compound	system	functional	remark	principal ⁶⁹Ga hyperfine value (smallest in size) [MHz]	principal ⁶⁹Ga hyperfine value (middle in size) [MHz]	principal ⁶⁹Ga hyperfine value (largest in size) [MHz]
GaN	Na on the Ga site, charge -1, spin 1/2, about Cs symmetry, nucleus: Ga with 4 N at 1.94 to 1.95 Å, 3.43 Å from the atom with the most spin	HSE06	the isotropic part lacks core polarization	-8.66	-9.95	-10.3
β-Ga2O3	Cu on the Ga site, charge -1, spin 1/2, on the Ga site with 6 O at a mean 2.00 Å, about C1 symmetry, nucleus: Ga with 4 O at 1.82 to 1.88 Å, 3.32 Å from the atom with the most spin, mean of 2 alike	HSE06	the isotropic part lacks core polarization	10.5	11.3	15.5